DFT results

At the r2SCAN level, Ta₄MnFe₃ in P4/mmm shows an E_form of -0.07 eV/atom.
At the r2SCAN level, Li3Pt2Ge2 in R-3m shows a number of electrons in occupied 5d states per Pt atom of 9.1, an occupied Pt 5d band center relative to the Fermi level of -3.65 eV, a number of electrons in occupied 4s states per Ge atom of 1.5, an occupied Ge 4s band center relative to the Fermi level of -8.94 eV, a number of electrons in occupied 4p states per Ge atom of 3.1 and an occupied Ge 4p band center relative to the Fermi level of -3.55 eV.
At the r2SCAN level, CaRhSiN in P4/nmm shows a closest Si–N contact distance of 1.68 angstrom, a closest Ca–N contact distance of 2.32 angstrom and a closest Rh–Si contact distance of 2.34 angstrom.
According to r2SCAN, BaScPt2Al in I-4m2 has an average net Bader charge per Ba atom of 1.23 e, an average net Bader charge per Sc atom of 1.57 e, an average net Bader charge per Pt atom of -2.16 e and an average net Bader charge per Al atom of 1.52 e.